DFT results

[HISS] Si dangling bond (backed by two Si and one O) with added OH near the interface of HfO2/SiO2 on Si(001), 0.6 Å into the Si from interface 1, the upper (001) face of Si against SiO2 (remark: one site in one model; the site was built around H, so may be tight; a lower structure may be missing; not checked against measurements): passivation reaction energy (negative if exothermic) exchanging atoms with O2 molecules and H2 molecules (Fermi level at mid-gap of Si) = -4.70 eV, passivation reaction energy (negative if exothermic) from H2O, releasing 1/2 H2 (Fermi level at mid-gap of Si) = -1.94 eV
[HSE06] Si dangling bond (backed by two O and one Si) with added OH near the interface of SiO2 on Si(110), 1.4 Å into the amorphous SiO2 from interface 1 (remark: one site in one model; the site was built around H, so may be tight; a lower structure may be missing; not checked against measurements): passivation reaction energy (negative if exothermic) exchanging atoms with O2 molecules and H2 molecules (Fermi level at mid-gap of Si) = -4.94 eV, passivation reaction energy (negative if exothermic) from H2O, releasing 1/2 H2 (Fermi level at mid-gap of Si) = -2.33 eV